r2SCAN+rVV10 gives the (011) surface of ThNbGe2 in Pnma a work function φ of 3.23 eV.
r²SCAN predicts that the (20-21) surface of Ta4Cu3 in P6/mmm has a work function φ of 4.14 eV.
r²SCAN predicts that the (212) surface of YNiRh2B in P4/mmm (ISPIN = 1) has a work function φ of 4.03 eV.
r²SCAN predicts that the (210) surface of Nb5As4 in I4/m has a work function φ of 3.95 eV.
r²SCAN gives the (001) surface of ZrTi2Bi in Cmcm a work function φ of 3.80 eV.
r²SCAN gives the (100) surface of NdIrSi3 in I4mm a work function φ of 4.17 eV.
r2SCAN+rVV10 predicts that the (105) surface of HfTi2N2 in Immm has a work function φ of 3.21 eV.
DFT-LDA gives the (01-12) surface of TaBe3 in R-3m a work function φ of 4.43 eV.
r²SCAN gives the (100) surface of Li3BaGe2 in C2/m a work function φ of 2.21 eV.
r²SCAN predicts that the (010) surface of NbPt3 in Pmmn has a work function φ of 5.05 eV.
r²SCAN predicts that the (11-20) surface of V2Ru3Be in P-3m1 has a work function φ of 4.86 eV.
r²SCAN predicts that the (114) surface of Fe3Ni4Ga in I4/mmm has a work function φ of 4.88 eV.
r²SCAN predicts that the (10-1) surface of Sc6Zr2N in C2/c has a work function φ of 3.45 eV.
r²SCAN gives the (113) surface of Mg2WPd9 in P4/mmm a work function φ of 4.74 eV.
r²SCAN predicts that the (110) surface of B2 ZrPd in Pm-3m has a work function φ of 3.72 eV.
r²SCAN predicts that the (10-10) surface of Ti3Ni4Ga2 in P-3m1 (ISPIN = 1) has a work function φ of 4.13 eV.
r²SCAN predicts that the (501) surface of ordered W0.8Mo0.2 in I4/m has a work function φ of 4.25 eV.
r²SCAN gives the (01-12) surface of Ti11ReB24 in R-3m a work function φ of 3.86 eV.
r²SCAN gives the (011) surface of CrFe4 in Fmmm a work function φ of 4.38 eV.
r2SCAN+rVV10 predicts that the (20-1) surface of Pt5B2 in C2/c has a work function φ of 5.65 eV.
r²SCAN gives the (211) surface of ScZr2Sb in P4_2/mmc a work function φ of 3.34 eV.
r2SCAN+rVV10 gives the (017) surface of Ba3Pt4Sb4 in Immm a work function φ of 3.70 eV.
r²SCAN gives the (001) surface of Tb2Ir2In in C2/c a work function φ of 3.40 eV.
r²SCAN predicts that the (01-18) surface of SrHf3N4 in R-3m has a work function φ of 2.15 eV.